DFT results

According to HSE06 hybrid DFT, the neutral H interstitial (H(i)) in Zr7In (space group Fm-3m, no. 225) (supercell of 32 atoms, under indium-rich conditions) (remark: doubtful: it includes the strain energy of another functional's geometry) has a defect formation energy of -0.9 eV.
At the HSE12s level, the (001) surface of CaMgAuAl (space group C2/m) (7.6 Å film) shows a density of states within about 0.2 eV of the Fermi level of 0.387 states/eV per atom.
At the r2SCAN meta-GGA level, a neutral Au vacancy (VAu) in Ta2Co3Au2 (space group R-3m, no. 166) (28 atoms per supercell) (remark: doubtful) shows a mean outward shift of the defect site's first shell of neighbours of -0.068 Å and a largest shift of a host atom of 0.155 Å.
According to DFT (PBEsol), MnFe3PtNi3(110) surface (space group P4mm, no. 99) (3.7 Å thick film) has a net moment of 1.9 μB per atom.
According to HSE06 hybrid DFT, the (100) surface of Zn6S5Se (space group C2) (11.5 Å film) has a theoretical band gap of 3.3 eV.
At the r2SCAN+rVV10 level, CrB4(001) surface (space group Pnnm, no. 58) (4.2 Å thick film) shows a theoretical band gap of 0.0 eV.
At the LDA+U level, MnFe2F8 (space group I-42m, no. 121) (remark: not the ground state) shows a net moment of 1.4 μB per atom.
According to HSE06 hybrid DFT, substitutional Sc on the Pu site (ScPu) (next to 6 B, 2 Pu and 12 Rh) in Pu2Ir3Rh3B4 (space group P6/mmm, no. 191) (1 out of 4) has a density of states within about 0.4 eV of the Fermi level of 0.277 states/eV per atom, a spin polarisation near the Fermi level of 26.26 %, a net spin moment of the cell of 17.49 μB and a largest spin moment on one atom of 4.885 μB.